Computed values

La5ZnSe4 (#139) / r2SCAN+rVV10 / L*: 66 / color coordinate a*: 7 / CIELAB yellow-blue coordinate b*: 18 / C*: 20
SrPdGa4 (#51) / DFT-r2SCAN / L*: 84 / color coordinate a*: -1 / CIELAB yellow-blue coordinate b*: -2 / C*: 2
Sr3Zn4 (#63) / DFT-r2SCAN / L*: 81 / color coordinate a*: 4 / CIELAB yellow-blue coordinate b*: 0.00 / C*: 4
Sr3Ag4Al4 (I-43m) / DFT-r2SCAN / L*: 82 / color coordinate a*: -3 / CIELAB yellow-blue coordinate b*: 3 / C*: 4
Mg2Ag7Sn2Sb (#65) / DFT-r2SCAN / L*: 83 / color coordinate a*: 1 / CIELAB yellow-blue coordinate b*: 2 / C*: 2
RhPd2Ga3 (#123) / DFT-r2SCAN / L*: 75 / color coordinate a*: 6 / CIELAB yellow-blue coordinate b*: 9 / C*: 10
Nb6CrGa (#200) / DFT-r2SCAN / L*: 83 / color coordinate a*: 1 / CIELAB yellow-blue coordinate b*: 2 / C*: 2
Ti4Mn5Al (#123) / DFT-r2SCAN / L*: 73 / color coordinate a*: 2 / CIELAB yellow-blue coordinate b*: -1 / C*: 3